First-principles data

- RuO$_{4}$* dissociation to RuO$_{3}$* + O* on NH/Ru(0001) with 7.9 NH species/nm², 1.02 nm² cell: rev-vdW-DF2 (remark: this method missed its lab check on clean surfaces' barriers; the layer rearranges into a higher form than its reference, and a lower one may exist; the clean surface's value is doubtful) energy of the transition state less that on the clean surface, both relative to the gas 1.09 eV
- gaseous Ti(OMe)2, name: dimethoxotitanium: r²SCAN-D4//ωB97X-D3(BJ) (remark: the singlet is spin-contaminated, so the true gap is probably about twice this) electronic energy of the singlet relative to the triplet 0.42 eV
- In4AsP3 in P-43m, Sn on P's site, an ordered alloy: G0W0@r²SCAN + r²SCAN+rVV10 relaxation energies (remark: not converged with the cell's size; not checked against measurements) transition level above valence band (0/-1) 0.49 eV
- initially clean bixbyite Y$_{2}$O$_{3}$(111) after adsorption of 1.5 HCl/nm², removal of one surface atom as H2O(g), 1.94 nm² cell: r²SCAN+rVV10 (remark: not checked against measurements; an upper bound) removal energy (at the easiest site found, with any ligands taken from the surface) 3.49 eV
- the gas-phase reaction Nb(CF3)Cl4 → NbCl4 + CF3: a collision-limit estimate on ωB97M-V//PBE0-D3(BJ) (remark: not checked against measurements) log10 of an upper bound on the high-pressure rate constant in s⁻¹ (200 °C) 4.3, log10 of an upper bound on the high-pressure rate constant in s⁻¹ (300 °C) 6.8, log10 of an upper bound on the high-pressure rate constant in s⁻¹ (400 °C) 8.6
- hydroxylated α-Al2O3(0001), with 15.3 bridging OH per nm², Al atom (in AlCl2; bonded to 2 Cl, and to 3 O of the surface) of the adsorbed product of the step O-H* + AlCl3 → O-AlCl2* + HCl, coverage 0.73 per nm²: r²SCAN+rVV10 (remark: the product may have lower forms) shortest bond length Al-Cl 2.27 Å, longest bond length Al-Cl 2.29 Å, shortest bond length Al-O (to the surface) 1.73 Å, longest bond length Al-O (to the surface) 1.97 Å, height above the adsorbate-free surface's top heavy atom 1.0 Å
- clean monoclinic HfO$_{2}$(-111), ordered monolayer of the sulfonic acid C18H38O3S (R-SO3H → RSO3* + H*, R = octadecyl, H* on a surface anion): rev-vdW-DF2 (remark: not checked against measurements; a small difference, which magnifies errors) reaction energy per added molecule (on going from 2.29 to 4.58 per nm², negative if favourable) -2.8 eV
- first transition state in the aqueous oxidation of the Ge-H bond of Ge(GeH3)F2-H (a cluster model of germanium) by H2O2, 3 further explicit waters, etchant at 1 mol/L, multistep oxidation; at this point: Ge-O forms and 2 H transfers: ωB97M-V/SMD//B3LYP-D4 Ge-H Wiberg bond order (bond to the leaving group) 0.90, intrinsic atomic orbital charge on the central Ge 1.11 e, intrinsic atomic orbital charge on the leaving H -0.11 e, Ge-O Wiberg bond order (forming bond) 0.45
- the gas-phase dissociative electron attachment e⁻ + BF3(thf) → BF2(thf) + F⁻, thf: tetrahydrofuran: r²SCAN-D4//ωB97X-D3(BJ) (remark: not checked against measurements) thermochemical threshold energy at 0 K 3.96 eV
- amorphous form of InGaZnO$_{4}$, O atom (neighbours Ga at 1.83 Å (which has 4 O), Ga at 1.89 Å (4 O), In at 2.16 Å (6 O)), defect-free, quenched sample 5, 1 eV broadening, energy scale calibrated to ZnO's measured peak: r²SCAN with a full core hole (remark: not checked against measurements; a learned potential made the glass) peak cross-section of the O K-edge absorption (1st of 4 peaks) 1.00 Mb, peak cross-section of the O K-edge absorption (2nd of 4 peaks) 0.97 Mb, peak cross-section of the O K-edge absorption (3rd of 4 peaks) 0.85 Mb, peak cross-section of the O K-edge absorption (4th of 4 peaks) 0.34 Mb
- the reaction NH* + O* → OH* + N* on Al/Rh-terminated RhAl(110): harmonic transition-state theory on rev-vdW-DF2 (remark: this method missed its lab check on barriers) log10 of the forward rate constant in s⁻¹ (200 °C, per site at unit coverages) -7.8, log10 of the forward rate constant in s⁻¹ (300 °C, per site at unit coverages) -4.2, log10 of the forward rate constant in s⁻¹ (400 °C, per site at unit coverages) -1.7, log10 of the backward rate constant in s⁻¹ (300 °C, per site at unit coverages) 4.2
- gas-phase dissociative electron attachment e⁻ + Si(OH)2(OMe)2 → Si(OH)(OMe)2 + OH⁻: r²SCAN-D4//ωB97X-D3(BJ) (remark: not checked against measurements) thermochemical threshold energy at 0 K 4.00 eV
- monolayer of SnTe isostructural with SnS, at -1% biaxial strain, relaxed from a polar start: HSE06 on r²SCAN+rVV10 geometries (remark: not checked against measurements) calculated band gap 0.91 eV
- an isolated pair of neutral Li atoms, lowest electronic state found: scalar-relativistic r²SCAN energy of the next electron configuration found above the lowest (0.05 Å apart) 0.41 eV, energy of the next electron configuration found above the lowest (0.07 Å apart) 0.85 eV, energy of the next electron configuration found above the lowest (0.1 Å apart) 0.77 eV, energy of the next electron configuration found above the lowest (0.125 Å apart) 0.25 eV, energy of the next electron configuration found above the lowest (0.3 Å apart) 0.74 eV, energy of the next electron configuration found above the lowest (0.35 Å apart) 0.48 eV
- 180°-twisted WS$_{2}$-on-MoS$_{2}$ bilayer with eclipsed cations and staggered anions (AbA CbC), sites lettered from the bottom, anions in capitals, strained to a common lattice, in an applied vertical field D/ε0, positive upward, atoms held fixed: r²SCAN+rVV10 (remark: not checked against measurements) out-of-plane electronic polarizability per area over ε0 (slope of the potential step against the field) 10.20 Å
- clean W(110) surface, reaction Mo(NtBu)2(NMe2)2 → Mo(NtBu)(NMe2)2* + NtBu* (Mo(NtBu)2(NMe2)2 = bis(tert-butylimido)bis(dimethylamido)molybdenum) at a full inhibitor layer of butanal (bound by butanal → C4H7O* + ½ H2; 4.0 per nm²), 1.48 nm² cell, gas at 10 Pa: transition-state theory on r²SCAN+rVV10 (remark: not checked against measurements; from a constrained structure, not a true saddle; its electronic state is in doubt; with estimated vibrations) log10 of the prefactor of the reaction from the adsorbed state in s⁻¹ (250 °C) 9.2, log10 of the rate constant of the reaction from the adsorbed state in s⁻¹ (250 °C) -54.6
- non-crystalline SiO$_{2}$ carrying 4.1 Si-CH$_{3}$ moieties per nm², etch step (*O)2Si(CH3)2 + HCl(g) → (*O)2SiCl(CH3) + CH4(g) (HCl replacing CH3), at the Si that starts bonded to O at 1.64, O at 1.65, C at 1.84 and C at 1.85 Å, whose 1.84 Å bond breaks, 1.45 nm² cell: r²SCAN+rVV10 (remark: one patch of a glass that a learned potential made; one site of one small amorphous model; so low a frequency is only rough) lower bound on the transition state's imaginary frequency 154 cm-1
- a shorted capacitor of tetragonal (P4mm) KNbO3 (001) between SrO-ended SrVO3(001) electrodes, 17 cation planes thick, ending in NbO2, cubic perovskite SrVO3 strained to fit the film, abrupt single-domain model: PBEsol with a finer k-mesh on r²SCAN+rVV10 geometries (remark: the same calculation in r2SCAN+rVV10 missed its lab check; sensitive to the k-mesh; carriers spilled into the film in r2SCAN+rVV10, so barriers and fields reflect a pinned band edge, not the interface; includes any change in the interface's bonding) change in the electron barrier on polarization switching (pointing away from the electrode minus toward it) 0.22 eV
- reaction 11 AlH3(N(CH3)3)(g) + RuF5(g) → RuAl6(s) + 5 AlF(g) + 11 N(CH3)3(g) + 33/2 H2(g): rev-vdW-DF2 (remark: this method missed its lab check, putting depositions too far uphill) electronic reaction energy -6.13 eV, reaction free energy with each gas at 1 bar (200 °C) -19.18 eV, reaction free energy with each gas at 1 bar (300 °C) -21.70 eV, reaction free energy with each gas at 1 bar (400 °C) -24.25 eV
- molecular O$_{2}$ at an interstitial site in a-Ga-Zn-O (Ga:Zn atomic ratio 1:2), at a site beside a void where it rests at charge 0 as a triplet O2 molecule, with O bonded to no metal, and O bonded to no metal: DD-PBE0 (remark: a learned potential made the glass; not checked against measurements, and a related check on crystals missed; one site in one model; includes a lasting rearrangement of the glass) transition level below conduction band (0/-2) 1.19 eV, transition level below conduction band (-1/-2) 1.26 eV
- gas-phase dissociation iPr → CMe2 + H, parent molecule: isopropyl radical: ωB97M-V//ωB97X-D3(BJ) (remark: not checked against measurements; a ground state's spin is unsure) bond dissociation energy at 0 K 4.30 eV
- the reaction 2 TaBr5(g) + 13/3 [Al(CH3)2Cl]2(g) → Ta2Al(s) + 13/3 Al(CH3)Cl2(g) + 10/3 AlBr3(g) + 13 CH3(g): optB88-vdW//rev-vdW-DF2 (remark: this method missed its lab check, putting depositions too far uphill) electronic reaction energy 27.02 eV, reaction free energy with each gas at 1 bar (200 °C) 15.28 eV, reaction free energy with each gas at 1 bar (300 °C) 13.16 eV, reaction free energy with each gas at 1 bar (400 °C) 11.06 eV
- wurtzite GaN with Be on 16.7% of the cation sites and Sn on 16.7% of the cation sites, stress-free, one quasi-random Ga32Be8Sn8N48 cell: DFT (r2SCAN) (remark: not checked against measurements) electromechanical coupling kt² 1.7 %
- silicon carbide in P6$_{3}$mc, Si-site Ti at the Si-core Frank partial dislocation of vacancy character, 4H polytype, Burgers vector 1/4[0001], line along ⟨11-20⟩, fault plane (0001), lowest core structure found, one defect per 12.3 Å of line: HSE06 on r²SCAN geometries (remark: the same calculation in r2SCAN missed its lab check in Si; the clean core has a lower form, which was corrected for) binding energy to the dislocation (positive if they attract, Fermi level 0.59 eV above the valence band) 1.53 eV, binding energy to the dislocation (positive if they attract, Fermi level 2.27 eV above the valence band) 1.10 eV